First-principles data

## ilmenite-type CuVO3 [R-3]
r²SCAN results
magnetization M: 0.0 μB per atom

## Cs$_{2}$RbAl$_{2}$AsSe$_{3}$ [Pmn2$_{1}$]
HSE06 results
theoretical minimum direct band gap: 0.46 eV
theoretical band-gap energy (incl. SOC): 0.42 eV

## BaZr$_{6}$Nb$_{2}$Sb$_{4}$S$_{24}$ [P-31m]
r²SCAN results
bulk modulus B: 21 GPa

## La3Y5O12 [Pm]
HSE06 results
theoretical minimum direct band gap: 6.40 eV
theoretical band-gap energy (incl. SOC): 6.35 eV
theoretical density: 5.88 g/cm³
energy above the lowest-energy combination of other phases: 58 meV per atom

## LiSrAs [P6$_{3}$/mmc]
r2SCAN+rVV10 results
E$_{f}$: -1.2 eV/atom

## orthorhombic LaYO$_{3}$
HSE06 results
magnetization M: 0.0 μB per atom

## Pt$_{3}$In$_{3}$Ge$_{4}$ [Im-3m], (110) surface plane
r²SCAN results
WF: 4.2 eV

## Ca2Ni7Rh3 [P6/mmm]
r²SCAN results
shear modulus G: 70 GPa
Young's modulus of elasticity: 181 GPa

## Mn$_{4}$Al$_{4}$Ge [P4/nmm]
r²SCAN results
bulk modulus B: 95 GPa

## SrCa$_{3}$Zr$_{16}$C$_{12}$N$_{8}$ [R-3m]
r²SCAN results
volume: 13 Å^3/atom

## CsV$_{7}$O$_{16}$ [P-4]
r²SCAN results
shear modulus G: 17 GPa
Young's modulus of elasticity: 43 GPa

## Ba$_{5}$Nb$_{16}$O$_{25}$ [I4/mmm]
r²SCAN results
theoretical density: 6.85 g/cm³
energy above the lowest-energy combination of other phases: 36 meV per atom
E$_{coh}$ per atom: 6.66 eV/atom
density of states at the Fermi energy: 0.19 per eV per atom